Simulation summary

formula & system & functional & remark & result \\
\hline
Si(111), with one F on each top Si atom & etch step (*Si)3Si• + HBr(g) → (*Si)3SiBr + H(g) (the dangling bond taking Br from HBr), 1.15 nm² cell & transition-state theory on HSE06-D3(BJ)//r2SCAN+rVV10 with a CCSD(T) cluster correction & this method missed its lab check on barriers; semilocal DFT tends to lower or remove radicals' barriers & log10 of the pseudo-first-order rate constant in s⁻¹ per free site, from the gas at 1 Torr and 25 °C -3.3; log10 of the pseudo-first-order rate constant in s⁻¹ per free site, from the gas at 1 Torr and 250 °C -0.1; log10 of the pseudo-first-order rate constant in s⁻¹ per free site, from the gas at 1 Torr and 600 °C 1.8; log10 k$_{ads}$→TS (s⁻¹) at 25 °C, adsorbed state as reactant 2.2; log10 k$_{ads}$→TS (s⁻¹) at 250 °C, adsorbed state as reactant 6.9; log10 k$_{ads}$→TS (s⁻¹) at 600 °C, adsorbed state as reactant 9.5 \\
amorphous SiO$_2$ with a surface OH concentration of 4.1 × 10¹⁴ cm⁻² & etch step (*O)3Si(OH) + HF(g) → (*O)2SiF(OH) + *OH (HF breaking the Si-O back bond, with a neighbouring group of the surface as the proton's relay), initial Si site coordination: 4 O at 1.59/1.61/1.64/1.65 Å, A$_{cell}$ = 1.45 nm² & transition-state theory on r2SCAN+rVV10 & this method missed its lab check on barriers; one patch of a glass that a learned potential made; one site of one small amorphous model; the surface is metastable, as it has a lower form & log10 of the pseudo-first-order rate constant in s⁻¹ per free site, from the gas at 1 Torr and 250 °C -0.3; log10 of the pseudo-first-order rate constant in s⁻¹ per free site, from the gas at 1 Torr and 600 °C 0.7; log10 k$_{ads}$→TS (s⁻¹) at 25 °C, adsorbed state as reactant -4.8; log10 k$_{ads}$→TS (s⁻¹) at 250 °C, adsorbed state as reactant 2.3; log10 k$_{ads}$→TS (s⁻¹) at 600 °C, adsorbed state as reactant 6.0 \\
Si$_{0.5}$Ge$_{0.5}$(100)-(2×1), with one H on each dimer atom & etch step (*Si)2(*SiH)GeF + HF(g) → (*Si)(*SiH)GeF2 + *SiH (HF breaking the Ge-Si back bond), four-coordinate germanium site, initial bond distances 1.76 Å to fluorine and 2.40, 2.41 and 2.45 Å to silicon, 1.22 nm² cell & transition-state theory on HSE06-D3(BJ)//r2SCAN+rVV10 & r2SCAN+rVV10 missed its lab check on barriers; one random arrangement of the alloy & log10 of the pseudo-first-order rate constant in s⁻¹ per free site, from the gas at 1 Torr and 25 °C -20.8; log10 of the pseudo-first-order rate constant in s⁻¹ per free site, from the gas at 1 Torr and 250 °C -10.6; log10 of the pseudo-first-order rate constant in s⁻¹ per free site, from the gas at 1 Torr and 600 °C -5.0; log10 k$_{ads}$→TS (s⁻¹) at 25 °C, adsorbed state as reactant -18.6; log10 k$_{ads}$→TS (s⁻¹) at 250 °C, adsorbed state as reactant -5.2; log10 k$_{ads}$→TS (s⁻¹) at 600 °C, adsorbed state as reactant 2.0 \\
β-Si3N4(0001) with 6.0 NH2 and 6.0 NH per nm² & etch step (*N)2(*NH)SiF + H2O(g) → (*N)2SiF(OH)···*NH2 (H2O adding across the Si-N back bond (to *NH); biaxially strained by -2%), 1.44 nm² cell & transition-state theory on rev-vdW-DF2//r2SCAN+rVV10 & r2SCAN+rVV10 missed its lab check on barriers & common logarithm of the rate in s⁻¹ per empty site for crossing the barrier from the gas at 1 Torr and 25 °C -20.1; common logarithm of the rate in s⁻¹ per empty site for crossing the barrier from the gas at 1 Torr and 250 °C -10.8; common logarithm of the rate in s⁻¹ per empty site for crossing the barrier from the gas at 1 Torr and 600 °C -5.8; log10 of the elementary-step rate constant in s⁻¹ from the adsorbed state at T = 25 °C -16.7; log10 of the elementary-step rate constant in s⁻¹ from the adsorbed state at T = 250 °C -4.9; log10 of the elementary-step rate constant in s⁻¹ from the adsorbed state at T = 600 °C 1.3 \\
H-passivated GaN(0001) (2×2) surface with N adatoms & reaction GaCl3(g) + H* → GaCl2* + HCl(g) (exchange with a surface group; the molecule's Cl atom bonds to the surface group's H atom, and the rest of the molecule stays on the surface) at a surface N adatom, A = 1.05 nm² per surface cell & transition-state theory on RPBE//r2SCAN+rVV10 & not checked against measurements; the products lie above the transition state; the saddle may be that of another motion & lg(r/s⁻¹) per free surface site, gas → TS, 1 Torr, 1100 °C -1.2; log10 k$_{ads}$→TS (k in s⁻¹) at 700 °C -0.1; log10 k$_{ads}$→TS (k in s⁻¹) at 900 °C 2.4; log10 k$_{ads}$→TS (k in s⁻¹) at 1100 °C 4.1 \\
bilayer-stepped 4H-SiC(0001), otherwise H-saturated & reaction PH3(g) → PH2* + H* (dissociative adsorption; PH2 goes to the Si atom and H to the C atom) at an atom of a step's edge and a top atom bonded to it (bare C and bare Si), A = 2.62 nm² per surface cell & transition-state theory on rev-vdW-DF2//r2SCAN+rVV10 & r2SCAN+rVV10 missed its lab check on barriers & lg(r/s⁻¹) per free surface site, gas → TS, 1 Torr, 1100 °C 3.7; lg(r/s⁻¹) per free surface site, gas → TS, 1 Torr, 1350 °C 3.7; lg(r/s⁻¹) per free surface site, gas → TS, 1 Torr, 1600 °C 3.7; log10 k$_{ads}$→TS (k in s⁻¹) at 1100 °C 10.4; log10 k$_{ads}$→TS (k in s⁻¹) at 1350 °C 10.8; log10 k$_{ads}$→TS (k in s⁻¹) at 1600 °C 11.0 \\
hydrogen-terminated Ge(111) surface & reaction PH3(g) + H* → PH2* + H2(g) (exchange with a surface group; the two bonds swap partners) at a surface Ge atom, A = 1.25 nm² per surface cell & transition-state theory on rev-vdW-DF2//r2SCAN+rVV10 & not checked against measurements & lg(r/s⁻¹) per free surface site, gas → TS, 1 Torr, 300 °C -11.5; lg(r/s⁻¹) per free surface site, gas → TS, 1 Torr, 400 °C -9.3; lg(r/s⁻¹) per free surface site, gas → TS, 1 Torr, 500 °C -7.6 \\
rutile-type TiO$_2$(110) fluorinated to 5.2 terminal F and 5.2 bridging F per square nanometer & etch step *TiF2 + HF(g) → *TiF2-F + H (on 1 O) (HF splitting its H-F bond), initial bond lengths of one Ti at the site: Ti–O 1.86, 1.90, 1.90, 2.02 Å and Ti–F 1.97, 1.97 Å, 1.15 nm² cell & transition-state theory on rev-vdW-DF2//r2SCAN+rVV10 & not checked against measurements; sensitive to the slab's thickness; the surface is metastable, as it has a lower form & log10 of the pseudo-first-order rate constant in s⁻¹ per free site, from the gas at 1 Torr and 25 °C -14.3; log10 of the pseudo-first-order rate constant in s⁻¹ per free site, from the gas at 1 Torr and 250 °C -7.3; log10 of the pseudo-first-order rate constant in s⁻¹ per free site, from the gas at 1 Torr and 600 °C -3.6; log10 k$_{ads}$→TS (s⁻¹) at 25 °C, adsorbed state as reactant -7.6; log10 k$_{ads}$→TS (s⁻¹) at 250 °C, adsorbed state as reactant 0.5 \\